DFT results

Crystal	Space group	Case	Theory	Remark	Result
a-ZrO2	-	one triplet O2 molecule, at one cell's lowest site, centred 2.09 Å from the nearest atom of the undisturbed glass, closest contact O to O 2.39 Å	r²SCAN on r²SCAN+rVV10 geometries	not checked against measurements; a learned potential made the glass; bonds of the glass change; the search can miss sites where the gas takes an electron or reacts	solution energy (from the free gas, negative if bound) 1.13 eV
bare (110)-oriented molybdenum surface	-	surface Mo atom (bonded to 10 Mo, and to Al of the adsorbate; level with the adsorbate-free surface's top heavy atom; one of 2 alike) beside reacted AlMeCl2 (split into CH3Al (on Mo) and 2 × Cl (on Mo)), coverage 0.89 per nm²	r²SCAN+rVV10	other products may be lower	shortest bond length Mo-Mo 2.64 Å; longest bond length Mo-Mo 3.23 Å; bond length Mo-Al (to the adsorbate) 2.59 Å
α-cristobalite SiO2(101) with 4.9 single silanols per nm²	-	reaction Si-O-H* + SiH3(NiPr2) → Si-O-SiH3* + HNiPr2 (next cycle's ligand exchange; following O-H* + SiCl4 → O-SiCl3* + HCl and then O-SiCl3* + H2O → O-SiCl2(OH)* + HCl and then O-SiCl2(OH)* + H2O → O-SiCl(OH)2* + HCl and then O-SiCl(OH)2* + H2O → O-Si(OH)3* + HCl; the grafted Si is bonded to one O of the surface), 1.63 nm² cell	HSE06-D3(BJ)//r²SCAN+rVV10	the saddle covers only part of the step	calculated gap of the thin slab with its surface states (at the transition state) 6.67 eV
Zn4SeS3	P-43m	Au substitutional on Zn, an ordered alloy, in the growth that favours it most, with chemical potentials relative to the elements of -0.26 eV for Au and -1.7 eV for Zn	r²SCAN with HSE06 band edges	not checked against measurements	formation energy with Fermi level at valence band top (charge +2) 1.44 eV; formation energy with Fermi level at valence band top (charge +1) 1.09 eV; formation energy with Fermi level at valence band top (charge -1) 2.63 eV; formation energy with Fermi level in mid gap 1.12 eV
amorphous In-Ga-Zn oxide (In:Ga:Zn = 2:1:2)	-	O atom (bonded to 2 In and 2 Zn at 1.98 to 2.27 Å), defect-free, quenched sample 5	LAK on r²SCAN geometries	such values missed their lab check; a learned potential made the glass	quadrupole coupling C_Q of ¹⁷O 5.71 MHz
Sc/V co-doped orthorhombic Pbcn HfO2 with 6.25% Sc and 6.25% V on the cation sites	-	stress-free, one quasi-random Hf28Sc2V2O64 cell	r²SCAN	not checked against measurements	energy relative to the polar Pca21 phase -12.2 meV per formula unit
fluorinated bixbyite Y2O3(111), with 3.1 bridging F per nm²	-	C atom (in C5HF6O2; bonded to 3 F and C; C-F 1.33 to 1.35 Å, C-C 1.54 Å) of reacted hexafluoroacetylacetone (enol) (split into C5HF6O2 (on Y) and H (on O)), coverage 0.52 per nm²	r²SCAN ΔSCF on r²SCAN+rVV10 geometries	not checked against measurements; other products may be lower; less sure, as electrons probably drifted into a level that the hole pulls down	core-level C 1s binding-energy shift (relative to C bonded to 3 F and C in gaseous Hhfac, 1.34, 1.34, 1.34 and 1.52 Å from its heavy neighbours) -1.65 eV; final-state (screening) part of the C 1s shift (relative to C bonded to 3 F and C in gaseous Hhfac, 1.34, 1.34, 1.34 and 1.52 Å from its heavy neighbours) -1.04 eV
zinc oxide	-	Ag–Sn defect pair (Ag_Zn–Sn_Zn), charge +2, spin 1/2, about C1 symmetry, nucleus: Zn with 4 O at 1.94 to 2.00 Å, 3.05 Å from the atom with the most spin	PBEsol on HSE06 geometries	the isotropic part lacks core polarization	isotropic ⁶⁷Zn hyperfine coupling a -6.90 MHz; axial ⁶⁷Zn hyperfine coupling b (A∥ = a + 2b) -2.02 MHz
Pca21-phase HfO2 with strontium on 3.12% of its cation sites, 1.56% of its O sites vacant to compensate and a further 3.12% vacant without compensation	-	stress-free, one quasi-random Hf31SrO61 cell	GGA-PBEsol	not checked against measurements	mean static permittivity (at fixed strain) 22.7; mean optical permittivity 5.48; static permittivity along the long axis a (at fixed strain) 20.4; static permittivity along b (at fixed strain) 24.2; static permittivity along the polar axis c (at fixed strain) 23.6
Si(100)-(2×1) with the dangling bond of every dimer atom saturated by one Cl	-	surface Cl atom (bonded to Al of the adsorbate; 2.7 Å above the adsorbate-free surface's top heavy atom) beside reacted AlHMe2 (split into CH4AlCl (with Cl from the slab, on Cl) and CH3 (on Si)), coverage 0.85 per nm²	PBEsol ΔSCF on r²SCAN+rVV10 geometries	its lab check passed, but had no case like this; other products may be lower	core-level Cl 2p3/2 binding energy (from the vacuum level of the adsorbate-free surface, calibrated to one measured line) 203.85 eV
ruthenium	P63/mmc	substitutional-interstitial Mn-N pair (Mn on the Ru site), 96-site supercell	r²SCAN	-	Mn-N distance (in the most stable configuration found) 1.90 Å
non-crystalline Ga-Zn oxide of metal composition Ga:Zn = 1:1	-	O atom (neighbours Ga at 1.87 Å (which has 4 O), Ga at 1.93 Å (4 O), Zn at 1.97 Å (3 O), Ga at 2.19 Å (5 O); 3.08 Å from the defect) at interstitial H (charge -1; as H on metal; nearest metals Zn at 1.6 Å, Zn at 2.2 Å, Zn at 2.4 Å, Zn at 2.8 Å and Ga at 2.8 Å)	HSE06 on r²SCAN geometries	such values missed their lab check; a learned potential made the glass; usually not the lowest form at this charge; includes a lasting rearrangement of the glass	quadrupole coupling C_Q of ¹⁷O 2.82 MHz; field-gradient asymmetry η 0.68